DFT results

Q: What does r2SCAN meta-GGA give for the recoil ejection of Sr from the surface of bare tetragonal SrTiO3(001), TiO2-ended (Sr atom 1.85 Å below the topmost atom, with 12 Sr-O bonds to the surface, recoil along the outward surface normal, 1.21 nm² cell, 0 K) (remark: not checked against measurements)?
A: The frozen-atom removal energy (to take neutral Sr far away with every atom frozen) is 10.95 eV.